ωB97M(2)//PBE0-D3(BJ) run on gas-phase reaction Zn(N(CH3)2)(C2H5) → ZnH(C2H5) + CH3NCH2 (remark: the same calculation in ωB97M-V missed its lab check on main-group barriers) finished: activation enthalpy at 298 K (one step) = 175.6 kJ/mol
r²SCAN-D4//PBE0-D3(BJ) run on gas-phase reaction GeH3(NHMe) → GeH2 + MeNH2 (remark: not checked against measurements) finished: enthalpy of activation at 298 K (one step) = 207.3 kJ/mol
CCSD(T)//PBE0-D3(BJ) run on gas-phase reaction SiH3(NiPr2) + NH3 → SiH3(NH2) + HNiPr2 (remark: not checked against measurements; the barrier from the reactants' complex may be much higher) finished: apparent enthalpy barrier of the single step at 298 K, relative to infinitely separated reactants = 119.4 kJ/mol
ωB97M-V//ωB97X-D3(BJ) run on gas-phase formation of Ta(SiCl3)F4 and SiCl3F from TaF5 and Si2Cl6 by silylation (remark: not checked against measurements) finished: enthalpy of the singlet transition state relative to the separated reactants at 298 K = 115.6 kJ/mol
CCSD(T)//PBE0-D3(BJ) run on the gas-phase reaction GaH2(NiPr2) → GaH3 + iPrN=CMe2 (remark: not checked against measurements) finished: enthalpy of activation at 298 K (one step) = 134.6 kJ/mol
ωB97M-V//PBE0-D3(BJ) run on gas-phase reaction SnCl4 + NH3 → SnCl3(NH2) + HCl (remark: not checked against measurements; the saddle lies below the separated products; the barrier from the reactants' complex may be much higher) finished: apparent enthalpy barrier of the single step at 298 K, relative to infinitely separated reactants = 61.3 kJ/mol, ΔG‡ (298 K, 1 bar), one step, relative to separated reactants = 101 kJ/mol, ΔG‡ (500 K, 1 bar), one step, relative to separated reactants = 129 kJ/mol, ΔG‡ (700 K, 1 bar), one step, relative to separated reactants = 157 kJ/mol
CCSD(T)//PBE0-D3(BJ) run on gas-phase reaction SiMe3Et → SiHMe3 + C2H4 (remark: not checked against measurements) finished: enthalpy of activation at 298 K (one step) = 380.8 kJ/mol
ωB97M-V run on gas-phase reaction TiH4 + H2S → TiH3(SH) + H2 (remark: not checked against measurements; the reactants first form a complex; a lower saddle may have been missed; the barrier from the reactants' complex may be much higher) finished: apparent enthalpy barrier of the single step at 298 K, relative to infinitely separated reactants = -24.7 kJ/mol, ΔG‡ (298 K, 1 bar), one step, relative to separated reactants = 8 kJ/mol, ΔG‡ (500 K, 1 bar), one step, relative to separated reactants = 31 kJ/mol, ΔG‡ (700 K, 1 bar), one step, relative to separated reactants = 54 kJ/mol, entropy of activation at 298 K and 1 bar (elementary step, from separated reactants) = -111 J/(mol K)
CCSD(T)//ωB97X-D3(BJ) run on gas-phase reaction MoOF4 + cyclo[NHSiH2NHSiH2] → Mo(cyclo[NSiH2NHSiH2])(OH)F4, second reactant: a molecular model of a silazane ring of two Si; surface modeled: silicon nitride (remark: not checked against measurements; a structure keeps a stray imaginary mode; its basis overbinds saddles with such heavy atoms, so the barrier is probably too low) finished: enthalpy of the singlet transition state relative to the separated reactants at 298 K = 136.8 kJ/mol
PW6B95-D3(BJ)//ωB97X-D3(BJ) run on gas-phase reaction HfI4 + cyclo[NHSiH2NHSiH2] → Hf(cyclo[NSiH2NHSiH2])I3 + HI, second reactant: a molecular model of a silazane ring of two Si; surface modeled: silicon nitride (remark: not checked against measurements; a structure keeps a stray imaginary mode) finished: enthalpy of the singlet transition state relative to the separated reactants at 298 K = 36.5 kJ/mol
r²SCAN-D4//ωB97M-V run on gas-phase reaction TeI2 + NH3 → TeI(NH2) + HI (remark: not checked against measurements; the saddle lies below the separated products; the barrier from the reactants' complex may be much higher) finished: apparent enthalpy barrier of the single step at 298 K, relative to infinitely separated reactants = 57.0 kJ/mol
optB88-vdW//PBE0-D3(BJ) run on gas-phase reaction SiCl3N(C(CH3)(NCH3))(CH3) → CH3NC(CH3)NCH2 + SiHCl3 (remark: the same calculation in ωB97M-V missed its lab check on main-group barriers) finished: activation enthalpy at 298 K (one step) = 217.4 kJ/mol
RPBE//PBE0-D3(BJ) run on gas-phase reaction SiHCl3 → SiCl2 + HCl (remark: the same calculation in ωB97M-V missed its lab check on main-group barriers) finished: activation enthalpy at 298 K (one step) = 237.2 kJ/mol
PBE0-D3(BJ) run on gas-phase reaction W(NtBu)2H(NMe2) → W(NtBu)2 + HNMe2 (remark: not checked against measurements; the saddle lies below the separated products) finished: enthalpy of activation at 298 K (one step) = 218.5 kJ/mol, single-step entropy of the transition state relative to the reactants at 298 K and 1 bar = 0 J/(mol K)
ωB97M(2)//PBE0-D3(BJ) run on gas-phase reaction SiMe3(OEt) + H2O → SiMe3(OH) + EtOH (remark: not checked against measurements; the barrier from the reactants' complex may be much higher) finished: apparent enthalpy barrier of the single step at 298 K, relative to infinitely separated reactants = 124.5 kJ/mol
CCSD(T)//ωB97X-D3(BJ) run on the gas-phase protolysis NbF5 + HCl → NbClF4 + HF (remark: the same calculation in ωB97M-V missed its lab check on activation energies; the saddle lies below the separated products; its basis overbinds saddles with such heavy atoms, so the barrier is probably too low) finished: enthalpy of the singlet transition state relative to the separated reactants at 298 K = 25.4 kJ/mol
r²SCAN-D4//PBE0-D3(BJ) run on gas-phase reaction Sc(OtBu)3 + NH3 → Sc(NH2)(OtBu)2 + tBuOH (remark: not checked against measurements; the saddle lies below the separated products; the reactants first form a complex; the barrier from the reactants' complex may be much higher) finished: apparent enthalpy barrier of the single step at 298 K, relative to infinitely separated reactants = -35.4 kJ/mol
r²SCAN-D4//ωB97X-D3(BJ) run on the gas-phase silylation Sc(MeCp)3 + SiH4 → Sc(MeCp)2(SiH3) + MeCpH, MeCpH: 1-methylcyclopentadiene (remark: not checked against measurements; the saddle lies below the separated products) finished: enthalpy of the singlet transition state relative to the separated reactants at 298 K = 68.8 kJ/mol
ωB97M(2)//PBE0-D3(BJ) run on gas-phase reaction Si(OMe)3(StBu) → Si(OMe)3(SH) + Me2C=CH2 (remark: not checked against measurements) finished: enthalpy of activation at 298 K (one step) = 215.4 kJ/mol
r²SCAN-D4//PBE0-D3(BJ) run on gas-phase reaction Ba(Me-amd)2 + H2O → Ba(OH)(Me-amd) + HMe-amd, Me-amd: N,N'-dimethylacetamidinato (remark: not checked against measurements; the saddle lies below the separated products; the reactants first form a complex; the barrier from the reactants' complex may be much higher) finished: apparent enthalpy barrier of the single step at 298 K, relative to infinitely separated reactants = -82.9 kJ/mol
r²SCAN-D4//ωB97X-D3(BJ) run on gas-phase ligand-exchange reaction AlF3 + SiH2Cl2 → AlClF2 + SiH2ClF (remark: not checked against measurements; the saddle lies below the separated products) finished: enthalpy of the singlet transition state relative to the separated reactants at 298 K = -23.6 kJ/mol
PBE0-D3(BJ) run on gas-phase reaction TiI4 + H2O → TiI3(OH) + HI (remark: not checked against measurements; the barrier from the reactants' complex may be much higher) finished: apparent enthalpy barrier of the single step at 298 K, relative to infinitely separated reactants = 37.8 kJ/mol, entropy of activation at 298 K and 1 bar (elementary step, from separated reactants) = -120 J/(mol K)
ωB97M(2)//PBE0-D3(BJ) run on gas-phase reaction Sb(NMe2)3 + HF → SbF(NMe2)2 + HNMe2 (remark: not checked against measurements; the reactants first form a complex; the barrier from the reactants' complex may be much higher) finished: apparent enthalpy barrier of the single step at 298 K, relative to infinitely separated reactants = -39.4 kJ/mol
r²SCAN-D4//PBE0-D3(BJ) run on the gas-phase reaction TiCl3(NHMe) → TiHCl3 + HN=CH2 (remark: not checked against measurements; the saddle lies below the separated products) finished: enthalpy of activation at 298 K (one step) = 214.3 kJ/mol